DFT results

Crystal	Space group	Case	Functional	Remark	Result
amorphous oxide with a metal composition of In:Ga:Zn = 1:2:1	-	Ga atom (bonded to 4 O; 3.44 Å from the defect) at an O vacancy holding one H (charge -1; as H on metal; the missing O was bonded to 1 In and 2 Ga; nearest metals Ga at 1.7 Å, Ga at 2.1 Å, Ga at 2.5 Å, In at 3.2 Å and In at 3.4 Å)	HSE06 on r2SCAN geometries	such values missed their lab check; a learned potential made the glass; metals trap two of the electrons, and in HSE06 such forms are almost never as stable as charge +1; includes a lasting rearrangement of the glass	NQCC C_Q for Ga-71 -17.5 MHz
hydroxylated ($\bar{1}$11) surface of monoclinic HfO$_2$ (2.3 terminal OH/nm², 2.3 bridging OH/nm², 2.3 H$_2$O/nm²)	-	surface O atom (bonded to Hf, and to Si of the adsorbate; accepting an H bond from O; 0.3 Å below the adsorbate-free surface's top heavy atom) beside the adsorbed product of the step O-H* + SiH2(NEt2)2 → O-SiH2(NEt2)* + HNEt2, coverage 0.76 per nm²	r2SCAN on r2SCAN+rVV10 geometries	the product may have lower forms	initial-state Bader charge of O (no core hole) -1.51 e; Bader charge of O with the core hole (hole charge included) -0.88 e
atomic Si on the N-terminated ε-TaN(10-11) surface	-	1.2 Si atoms/nm², most stable site	rev-vdW-DF2	this method missed its lab check on pure metals	adsorption energy of Si relative to elemental solid Si, negative if exothermic -0.37 eV
NbAs	I41md	free-standing 0.69 nm thick (100) film, 4 atomic layers, with 2.4 N atoms/nm² adsorbed in an ordered layer on the top face, 300 K, current along [010]	DFT-r2SCAN	not checked against measurements; magnetic here, unlike the bulk, perhaps spuriously; functionals differ widely on its moments	ballistic electrical conductance per unit width with a rigid -0.2 eV shift of the Fermi level 2.53 G₀/nm; ballistic electrical conductance per unit width with a rigid -0.1 eV shift of the Fermi level 2.23 G₀/nm; ballistic electrical conductance per unit width with a rigid +0.1 eV shift of the Fermi level 1.69 G₀/nm; ballistic electrical conductance per unit width with a rigid +0.2 eV shift of the Fermi level 1.69 G₀/nm